Simulation summary

## reaction Ru(acac)2(CO)2* → Ru(acac)(CO)2* + acac* on Ru(0001) precovered with 4.4 C2H5 per nm², 1.59 nm² cell, acac: acetylacetonate
harmonic transition-state theory on rev-vdW-DF2 results
remark: this method missed its lab check on clean surfaces' barriers; the layer rearranges into a higher form than its reference, and a lower one may exist; the search may have missed a lower arrangement of the layer; a lower path may have been missed; any barrier to entering the layer is left out; may be too fast, as any rise to the separated fragments isn't counted
log10 of the probability of reaction per impinging gas molecule at 300 °C, provided the layer does not block it: -8.9

## the reaction Mo((CH3)3CN)2(N(CH3)2)2* → Mo((CH3)3CN)2(CH3NCH2)(N(CH3)2)* + H* on Mo(321) precovered with 9.0 NH per nm², 1.67 nm² cell
harmonic transition-state theory on r2SCAN+rVV10//rev-vdW-DF2 results
remark: the same calculation in rev-vdW-DF2 missed its lab check on clean surfaces' barriers; the layer rearranges into a higher form than its reference, and a lower one may exist; the search may have missed a lower arrangement of the layer; any barrier to entering the layer is left out; may be too fast, as any rise to the separated fragments isn't counted
log10 of the probability of reaction per impinging gas molecule at 300 °C, provided the layer does not block it: 0.0

## the reaction SiH2I2* → SiH2I* + I* on Co/Si-terminated CoSi(100) precovered with 3.2 Me-amd per nm², 1.56 nm² cell, Me-amd: N,N'-dimethylacetamidinate
harmonic transition-state theory on RPBE//rev-vdW-DF2 results
remark: the layer has a lower arrangement that the search missed; the saddle has no imaginary mode on a rigid slab; any barrier to entering the layer is left out; the saddle is mainly another motion than the bond's breaking
log10 of the probability of reaction per impinging gas molecule at 300 °C, provided the layer does not block it: -21.2

## Rh(hfac)(CO)2* → Rh(hfac)(CO)* + CO* on Rh(111) at 7.6 O per nm² precoverage, 1.57 nm² cell, hfac: hexafluoroacetylacetonate
harmonic transition-state theory on optB88-vdW//rev-vdW-DF2 results
remark: the same calculation in rev-vdW-DF2 missed its lab check on clean surfaces' barriers; the layer has a lower arrangement that the search missed; the layer rearranges into a higher form than its reference, and a lower one may exist; the search may have missed a lower arrangement of the layer; may be too fast, as any rise to the separated fragments isn't counted
log10 of the probability of reaction per impinging gas molecule at 300 °C, provided the layer does not block it: 0.0

## dissociation of adsorbed SiH3N(CH3)2 into adsorbed N(CH3)2 and SiH3 on Si-terminated TaSi2(10-12) with 17.7 preadsorbed Ta atoms per nm², periodic surface cell of 1.53 square nanometres
harmonic transition-state theory on RPBE//rev-vdW-DF2 results
remark: the layer has a lower arrangement that the search missed; may be too fast, as any rise to the separated fragments isn't counted; further bonds break past the saddle
log10 of the reaction probability per gas-surface collision at 300 °C: 0.0

## SiCl2SiCl3–Cl bond-breaking step Si2Cl6* → SiCl2SiCl3* + Cl* on Si-terminated NbSi2(10-12) with 6.5 CH3 nm⁻² preadsorbed, periodic surface cell of 1.53 square nanometres
harmonic transition-state theory on r2SCAN+rVV10//rev-vdW-DF2 results
remark: the same calculation in rev-vdW-DF2 missed its lab check on clean surfaces' barriers; the surface itself rearranges; the layer rearranges into a higher form than its reference, and a lower one may exist; may include a further rebuilding of the surface; any barrier to entering the layer is left out; no saddle, and the path may rise further; may be too fast, as any rise to the separated fragments isn't counted
log10 of the probability of reaction per impinging gas molecule at 300 °C, provided the layer does not block it: -18.5

## splitting of surface-bound SiH3CH3 into adsorbed SiH2CH3 and one hydrogen adatom on the silicon-terminated (110) face of Mo3Si precovered with 17.0 oxygen atoms per square nanometer, periodic surface cell of 1.35 square nanometres
harmonic transition-state theory on RPBE//rev-vdW-DF2 results
remark: the layer has a lower arrangement that the search missed; the surface itself rearranges; counts from the reactant's rearranged layer; the top may be too high, as its layer is in a higher form than the reactant's; the search may have missed a lower arrangement of the layer; may include a further rebuilding of the surface
log10 of the probability of reaction per impinging gas molecule at 300 °C, provided the layer does not block it: -17.6

## AlH(CH3)2* → AlH(CH3)* + CH3* on Al3Ta(110) with Al termination and a N(CH3)2 precoverage of 3.6 per nm², periodic surface cell of 1.4 square nanometres
harmonic transition-state theory on rev-vdW-DF2 results
remark: this method missed its lab check on clean surfaces' barriers; the layer rearranges into a higher form than its reference, and a lower one may exist; any barrier to entering the layer is left out; only an estimate, as no saddle converged
log10 of the probability of reaction per impinging gas molecule at 300 °C, provided the layer does not block it: -0.2